Computed values

When Co on Ga's site in wurtzite GaN (space group P63mc) (charge +1, spin 5/2, about C3v symmetry, nucleus: Ga with 4 N at 1.93 to 1.99 Å, 3.19 Å from the atom with the most spin, mean of 3 alike) is calculated with PBEsol on HSE06 geometries, the ⁶⁹Ga nuclear quadrupole coupling eQV_zz/h is 14.0 MHz and the integrated spin magnetization in the atom's Voronoi volume is 0.016 electrons. We ran HSE06 hybrid DFT on the Fe_Ga–Li_Ga complex in monoclinic gallium sesquioxide (charge +1, spin 3, on the Ga site with 4 O at a mean 1.84 Å and the Ga site with 6 O at a mean 2.00 Å, about C1 symmetry, nucleus: Ga with 4 O at 1.82 to 1.90 Å, 5.42 Å from the atom with the most spin) (remark: the sign means little, as η is near 1) and found that its ⁶⁹Ga nuclear quadrupole coupling eQV_zz/h is 24.3 MHz and its quadrupole asymmetry parameter is 0.97.